DFT results

| Compound | Case | Theory | Remark | Surface stress along the 8.81 Å cell edge (tensile positive) [N/m] | Transverse surface stress (90° to the 8.81 Å cell axis, tensile > 0) [N/m] | Unsigned shear surface stress along the cell's 8.81 Å side [N/m] |
|---|---|---|---|---|---|---|
| unsupported (101) slab of rutile GeO2 (space group P42/mnm) containing 6 cation layers | (2×1) surface cell of 46 Å², 5 H2O adsorbed per side | r2SCAN+rVV10 | not checked against measurements | -1.80 | -2.20 | 0.28 |